Computed values

Task: estimate the r²SCAN result for interstitial H in amorphous In-Sn-Zn-O with an In:Sn:Zn atomic ratio of 1:1:1 (site average) (remark: a learned potential made the glass; not checked against measurements; some of its traps are shallow in r2SCAN, and may ionise in a larger cell).
Answer: energy as a hydroxyl beside two trapped electrons less that as a hydride (charge -1) -0.48 eV

Q: What does DD-PBE0 give for a-In-Mg-O (In:Mg = 5:1) containing an H_i defect (site average) (remark: a learned potential made the glass; not checked against measurements; some of its traps are shallow in r2SCAN, and may ionise in a larger cell)?
A: The energy as a hydroxyl beside two trapped electrons less that as a hydride (charge -1) is -0.41 eV.

Task: estimate the r²SCAN result for a-In-Sn-O (In:Sn = 9:1) containing an H_i defect (site average) (remark: a learned potential made the glass; not checked against measurements; some of its traps are shallow in r2SCAN, and may ionise in a larger cell).
Answer: energy as a hydroxyl beside two trapped electrons less that as a hydride (charge -1) -0.18 eV

Task: estimate the HSE06 result for interstitial H in amorphous In-Mg-Zn oxide (In:Mg:Zn = 3:1:2) (mean over sites) (remark: a learned potential made the glass; not checked against measurements; some of its traps are shallow in r2SCAN, and may ionise in a larger cell).
Answer: energy as a hydroxyl beside two trapped electrons less that as a hydride (charge -1) -0.53 eV

Q: What does HSE06 (relaxed in HSE06) give for interstitial H in amorphous In-Hf-Zn-O with an In:Hf:Zn atomic ratio of 3:1:2 (site average) (remark: a learned potential made the glass; not checked against measurements; some of its traps are shallow in r2SCAN, and may ionise in a larger cell)?
A: The energy as a hydroxyl beside two trapped electrons less that as a hydride (charge -1) is -0.34 eV.

Task: estimate the DD-PBE0 result for interstitial H in amorphous In-Sn-Zn-O with an In:Sn:Zn atomic ratio of 3:1:2 (site average) (remark: a learned potential made the glass; not checked against measurements; some of its traps are shallow in r2SCAN, and may ionise in a larger cell).
Answer: energy as a hydroxyl beside two trapped electrons less that as a hydride (charge -1) -0.61 eV